Calculated properties

- Ni grain boundary diffusion along the Σ9 (221)[1-10] symmetric tilt boundary in fcc Ag: RPBE (remark: the same calculation in r2SCAN missed its lab check) Em^[1-10] (Ni interstitial/interstitialcy) 0.46 eV, Em^[11-4] (Ni interstitial/interstitialcy) 0.82 eV
- Ni diffusion along the Σ5 (001) twist grain boundary in fcc Cu: PBEsol (remark: the same calculation in r2SCAN missed its lab check; may depend on the cell's width) Em^[310] (Ni interstitial/interstitialcy) 0.32 eV, Em^[-130] (Ni interstitial/interstitialcy) 0.32 eV